O2(ads) → 2 O(ads) on the Ir(111) surface with a preadsorbed hfac coverage of 1.9 nm⁻², 1.61 nm² cell, hfac: hexafluoroacetylacetonate
functional: optB88-vdW//rev-vdW-DF2
remark: the same calculation in rev-vdW-DF2 missed its lab check on clean surfaces' barriers; any barrier to entering the layer is left out
apparent activation barrier, referenced to the gas-phase reactant: -1.38 eV

HCOOH* decomposition to HCOO* and H* on the (111) face of rhodium carrying 1.9 acetylacetonate groups per square nanometer, 1.57 nm² cell, acac: acetylacetonate
functional: RPBE//rev-vdW-DF2
remark: any barrier to entering the layer is left out
apparent activation barrier, referenced to the gas-phase reactant: 0.47 eV